HSE06 predicts that Ta2P (space group I4/mcm) has an electronic DOS in a window of about ±0.2 eV centered on the Fermi energy of 0.531 states/eV per atom. TM gives TaAu5 (space group P4/mmm) an electronic DOS in a window of about ±0.2 eV centered on the Fermi energy of 0.455 states/eV per atom. PBEsol gives cubic AgPdZrMg (space group No. 216) an electronic DOS in a window of about ±0.2 eV centered on the Fermi energy of 0.775 states/eV per atom, a Fermi-surface average of vF of 4.005 10⁵ m/s, a G_VRH of 34.44 GPa, a Young's modulus E in the Hill approximation of 94.21 GPa, an elastic stiffness c11 of 148.4 GPa and an elastic stiffness c12 of 104.0 GPa. HSE06 predicts that tetragonal SnCo2Ni5 (space group No. 139) has an electronic DOS in a window of about ±0.2 eV centered on the Fermi energy of 0.371 states/eV per atom, a spin polarization near the Fermi level of -35.87 % and a largest local magnetic moment (spin contribution) of 2.265 μB. r²SCAN predicts that tetragonal Ga2AuRh4Fe (space group No. 123) (on the lattice of FeRh4CuGa2) has an electronic DOS in a window of about ±0.2 eV centered on the Fermi energy of 0.490 states/eV per atom, a spin polarization near the Fermi level of -58.33 % and a largest local magnetic moment (spin contribution) of 3.354 μB. LDA predicts that tetragonal ZnPt4Fe (space group No. 123) (-3% biaxial strain in the (001) plane) has an electronic DOS in a window of about ±0.2 eV centered on the Fermi energy of 0.669 states/eV per atom, a spin polarization near the Fermi level of -0.34 %, a largest local magnetic moment (spin contribution) of 2.731 μB, an orbital moment of the most magnetic element of 0.050 μB, a strain energy per atom of 29.21 meV/atom and a mean biaxial stress (tension positive) of -12.01 GPa. WC gives TiIr (space group P4/mmm) (-2.4% uniaxial strain along [001]) an electronic DOS in a window of about ±0.2 eV centered on the Fermi energy of 0.989 states/eV per atom, a Fermi-surface average of vF of 4.176 10⁵ m/s and a uniaxial stress σ (positive in tension) of -4.656 GPa. PBEsol predicts that orthorhombic PdYGeSi (space group No. 63) (+1.5% biaxial strain in the (010) plane) has an electronic DOS in a window of about ±0.2 eV centered on the Fermi energy of 0.326 states/eV per atom, a strain energy per atom of 1.990 meV/atom and a mean biaxial stress (tension positive) of 1.272 GPa. PBEsol predicts that hexagonal PtCoFe (space group No. 194) (at 1.5 GPa) has an electronic DOS in a window of about ±0.2 eV centered on the Fermi energy of 0.521 states/eV per atom, a spin polarization near the Fermi level of -49.20 %, a largest local magnetic moment (spin contribution) of 2.770 μB, a magneto-crystalline anisotropy energy per atom (positive values indicate an easy axis) of -2.706 meV/atom, a magnetocrystalline anisotropy constant K (K > 0 for an easy axis) of -35.03 MJ/m³ and an orbital moment of the most magnetic element of 0.057 μB. r2SCAN+rVV10 predicts that Mn2MoS4Se2 (space group P3m1) has an electronic DOS in a window of about ±0.2 eV centered on the Fermi energy of 0.250 states/eV per atom, a spin polarization near the Fermi level of 90.77 % and a largest local magnetic moment (spin contribution) of 3.376 μB. AM05 gives tetragonal Al2Ir3Mo (space group No. 123) an electronic DOS in a window of about ±0.2 eV centered on the Fermi energy of 0.293 states/eV per atom. HSE06 predicts that rhombohedral MoTi3HfC5 (space group No. 160) has an electronic DOS in a window of about ±0.2 eV centered on the Fermi energy of 0.158 states/eV per atom. WC predicts that cubic Zn4NbTi (space group No. 216) has an electronic DOS in a window of about ±0.2 eV centered on the Fermi energy of 1.123 states/eV per atom. PBEsol predicts that epsilon-Fe3C (-2.25% biaxial strain in the (0001) plane, other dimensions held) has an electronic DOS in a window of about ±0.2 eV centered on the Fermi energy of 0.806 states/eV per atom, a spin polarization near the Fermi level of -31.56 %, a largest local magnetic moment (spin contribution) of 1.702 μB, a magneto-crystalline anisotropy energy per atom (positive values indicate an easy axis) of 0.036 meV/atom, a magnetocrystalline anisotropy constant K (K > 0 for an easy axis) of 0.627 MJ/m³ and an orbital moment of the most magnetic element of 0.037 μB. Experimentally, unstrained Fe3C (Pnma) has a magnetic anisotropy constant of 0.45 MJ/m³ (298 K). BEEF-vdW predicts that orthorhombic NiCo4 (space group No. 71) (+1.6% biaxial strain in the (100) plane) has an electronic DOS in a window of about ±0.2 eV centered on the Fermi energy of 1.183 states/eV per atom, a spin polarization near the Fermi level of -75.73 %, a largest local magnetic moment (spin contribution) of 1.739 μB, a strain energy per atom of 6.410 meV/atom and a mean biaxial stress (tension positive) of 5.802 GPa. WC gives tetragonal ZnIr3Mn2 (space group No. 123) (remark: not the ground state) an electronic DOS in a window of about ±0.2 eV centered on the Fermi energy of 0.874 states/eV per atom, a spin polarization near the Fermi level of 9.27 % and a largest local magnetic moment (spin contribution) of 0.775 μB. HSE06 predicts that rutile NbO2 has an electronic DOS in a window of about ±0.2 eV centered on the Fermi energy of 0.279 states/eV per atom. r²SCAN gives Y2PdGe6 (space group Amm2) (remark: doubtful: the k-mesh, or the interpolation on it, may be too coarse) an electronic DOS in a window of about ±0.2 eV centered on the Fermi energy of 0.241 states/eV per atom. PBEsol predicts that ZrNb6Au (space group Amm2) (on the lattice of TaNb6Au) has an electronic DOS in a window of about ±0.2 eV centered on the Fermi energy of 0.873 states/eV per atom. r2SCAN+D3(BJ) predicts that orthorhombic GeSe (space group No. 51) (on the lattice of GeS) has an electronic DOS in a window of about ±0.2 eV centered on the Fermi energy of 0.073 states/eV per atom. HSE06 gives tetragonal GaMn6Ge (space group No. 123) (+1% biaxial strain in the (100) plane) an electronic DOS in a window of about ±0.2 eV centered on the Fermi energy of 0.345 states/eV per atom, a spin polarization near the Fermi level of 17.21 % and a largest local magnetic moment (spin contribution) of 4.542 μB. r²SCAN gives tetragonal InRuNbSc (space group No. 99) (+1.6% uniaxial strain along [100], other dimensions held) an electronic DOS in a window of about ±0.2 eV centered on the Fermi energy of 0.770 states/eV per atom, a Fermi-surface average of vF of 2.441 10⁵ m/s, a strain energy per atom of 3.378 meV/atom and a uniaxial stress σ (positive in tension) of 3.804 GPa. r²SCAN gives tetragonal Cu3Pt4W (space group No. 139) an electronic DOS in a window of about ±0.2 eV centered on the Fermi energy of 0.442 states/eV per atom. HISS+SOC predicts that TaTiCo3Cu (space group R3m) (+2.4% uniaxial strain along [0001], other dimensions held) has an electronic DOS in a window of about ±0.2 eV centered on the Fermi energy of 0.570 states/eV per atom, a strain energy per atom of 8.282 meV/atom and a uniaxial stress σ (positive in tension) of 8.548 GPa. BLYP predicts that Ag4CuNiSn2 (space group Pm) (remark: doubtful: it relaxed to a cell whose proportions differ from the given one's by over 8%) has an electronic DOS in a window of about ±0.2 eV centered on the Fermi energy of 0.394 states/eV per atom. revTPSS predicts that HfTi5Sn4 (space group P4/m) (+0.75% biaxial strain in the (001) plane) has an electronic DOS in a window of about ±0.2 eV centered on the Fermi energy of 0.910 states/eV per atom. OFR2 gives cubic Co2ZrMg (space group No. 225) (+1.5% biaxial strain in the (110) plane) an electronic DOS in a window of about ±0.2 eV centered on the Fermi energy of 0.375 states/eV per atom and a Fermi-surface average of vF of 3.143 10⁵ m/s. r²SCAN predicts that tetragonal PbCoLaN (space group No. 129) has an electronic DOS in a window of about ±0.2 eV centered on the Fermi energy of 0.350 states/eV per atom, a spin polarization near the Fermi level of -6.63 % and a largest local magnetic moment (spin contribution) of 1.566 μB. r2SCAN+rVV10 predicts that trigonal PtSn2Te6 (space group No. 164) (-3.6% biaxial strain in the (10-10) plane) has an electronic DOS in a window of about ±0.2 eV centered on the Fermi energy of 0.373 states/eV per atom and a mean biaxial stress (tension positive) of -2.324 GPa. r²SCAN gives monoclinic Ni6FeMn2 (space group No. 12) an electronic DOS in a window of about ±0.2 eV centered on the Fermi energy of 0.625 states/eV per atom, a spin polarization near the Fermi level of -53.04 % and a largest local magnetic moment (spin contribution) of 3.656 μB. optB88-vdW gives 1T-Nb2CS2 (space group No. 164) (+2.25% shear strain between [1-100] and [0001]) an electronic DOS in a window of about ±0.2 eV centered on the Fermi energy of 0.306 states/eV per atom. r2SCAN+rVV10 gives Sc2S (space group P-3m1) an electronic DOS in a window of about ±0.2 eV centered on the Fermi energy of 0.882 states/eV per atom.